Computed values

HLE17 gives YScTe in P4/nmm a N(E) within ~0.2 eV of EF of 1.004 states/eV per atom.
HSE06 predicts that the (11-20) SnGaHf4N2 surface in P-6m2 (6.4 Å thick) has a N(E) within ~0.2 eV of EF of 0.395 states/eV per atom.
r²SCAN predicts that a (110)-oriented film of AgW6 (parent-cubic {521} orientation, thickness of about 8 Å, with replacement of the outermost tungsten by tantalum) has a N(E) within ~0.2 eV of EF of 0.753 states/eV per atom.
HSEsol gives the (100) AlZn3Ca surface in I4mm (10.4 Å thick) a N(E) within ~0.2 eV of EF of 0.397 states/eV per atom.
MS-PBEl predicts that In2AuYb in Cmcm has a N(E) within ~0.2 eV of EF of 0.323 states/eV per atom.
HSE06 predicts that the (110) Cu3Au surface in Pmmm (8.6 Å thick) has a N(E) within ~0.2 eV of EF of 0.233 states/eV per atom.
r²SCAN gives the (101) Cu6Sr2As5 surface in I4/mmm (4.1 Å thick) a N(E) within ~0.2 eV of EF of 0.245 states/eV per atom.
r2SCAN+SOC gives the (11-20) In2AuNi surface in P-3m1 (8.3 Å thick) a N(E) within ~0.2 eV of EF of 0.426 states/eV per atom.
WC predicts that NbZr2 in P4/nmm has a N(E) within ~0.2 eV of EF of 1.474 states/eV per atom.
PBEsol gives a (001) film of Mg4In5Ga (about 14 Å thick (on the ordered crystal's own axes), with Hg for the outermost In) (remark: doubtful) a N(E) within ~0.2 eV of EF of 0.421 states/eV per atom.
N12 gives the (10-10) Cu4Ag5 surface in P31m (16.5 Å thick) a N(E) within ~0.2 eV of EF of 0.265 states/eV per atom.
HSE06 predicts that the (110) Al5CuCo2Ru2 surface in P4/mmm (4.2 Å thick) has a N(E) within ~0.2 eV of EF of 0.308 states/eV per atom, a spin polarization near the Fermi level of -8.40 % and a highest spin magnetic moment among all atomic sites of 1.697 μ_B.
r²SCAN predicts that Ga3CoLa3Ge2 in P-62m has a N(E) within ~0.2 eV of EF of 0.375 states/eV per atom, a spin polarization near the Fermi level of 22.48 % and a highest spin magnetic moment among all atomic sites of 0.824 μ_B.
r2SCAN+SOC gives AgCu2Al in Pmmn a N(E) within ~0.2 eV of EF of 0.316 states/eV per atom.
r2SCAN+SOC gives the (001) surface of PtCu in I41/amd (3.8 Å film) a N(E) within ~0.2 eV of EF of 0.866 states/eV per atom.
PBEsol gives the (10-10) Ni3Co3V surface in P6_3/m (11.4 Å thick) a N(E) within ~0.2 eV of EF of 1.156 states/eV per atom, a spin polarization near the Fermi level of -40.37 % and a highest spin magnetic moment among all atomic sites of 1.647 μ_B.
MS0 predicts that a two-dimensional structure of TaHfS2Se2 in C2/m (2 monolayers) has a N(E) within ~0.2 eV of EF of 0.382 states/eV per atom.
HSE06 predicts that the (100) surface of Fe2CoNi3 in Cmmm (5.2 Å film) (remark: doubtful) has a N(E) within ~0.2 eV of EF of 0.264 states/eV per atom and a spin polarization near the Fermi level of -3.63 %.
PBEsol predicts that the (010) surface of Ni3Sb2As2 in P21/c (12.7 Å film) has a N(E) within ~0.2 eV of EF of 0.612 states/eV per atom.
r2SCAN+rVV10 gives the (001) surface of V2WSi6 in C222 (6.4 Å film) a N(E) within ~0.2 eV of EF of 0.875 states/eV per atom.
HSE06 gives the (100) InGeTe3 surface in P2_1/m (11.1 Å thick) a N(E) within ~0.2 eV of EF of 0.325 states/eV per atom.
r²SCAN predicts that the (100) MoTi4N4 surface in I4/m (6.6 Å thick) has a N(E) within ~0.2 eV of EF of 0.589 states/eV per atom.
r²SCAN predicts that the (110) NiSe surface in P4_2/mnm (9.1 Å thick) has a N(E) within ~0.2 eV of EF of 0.873 states/eV per atom.
r2SCAN+SOC predicts that the (11-20) Zr2S3 surface in R-3 (6.1 Å thick) has a N(E) within ~0.2 eV of EF of 0.352 states/eV per atom.
LDA predicts that the (10-10) Al5Ni surface in P-3m1 (9.8 Å thick) has a N(E) within ~0.2 eV of EF of 0.457 states/eV per atom.
AM05 predicts that the (001) AuPtTi surface in P4/nmm (8.5 Å thick) has a N(E) within ~0.2 eV of EF of 0.986 states/eV per atom.
HSEsol predicts that Cu2Ti3 in I4/mmm has a N(E) within ~0.2 eV of EF of 0.773 states/eV per atom.
r²SCAN gives the (100) surface of GaAlAs2 in Imm2 (5.6 Å film) a N(E) within ~0.2 eV of EF of 0.380 states/eV per atom.
HSE06 gives the (11-20) Mo2WTaC4 surface in P3m1 (4.4 Å thick) a N(E) within ~0.2 eV of EF of 0.360 states/eV per atom.
r2SCAN+SOC predicts that PdBa2Ge in R3m has a N(E) within ~0.2 eV of EF of 0.526 states/eV per atom and an average band velocity magnitude at EF of 3.418 10⁵ m/s.
LDA gives the (10-10) Mo2Nb surface in P-3m1 (7.8 Å thick) a N(E) within ~0.2 eV of EF of 0.922 states/eV per atom.
SOGGA gives the (11-20) SnNi2 surface in P6_3/mmc (8.5 Å thick) a N(E) within ~0.2 eV of EF of 0.759 states/eV per atom.